Hf3TaNi2 intermetallic (Fmm2), (110)-oriented surface, 8.8 Å thick film by r2SCAN => mean distance to the nearest neighbour 2.572 Å, distance between the film's outermost nuclei 7.712 Å, shortest distance between two atoms 2.516 Å